Simulation summary

## Sc3SiTe2 [C2/m], (010) surface, 12.0 Å film
DFT (PBEsol) results
surface energy σ: 1.46 J m-2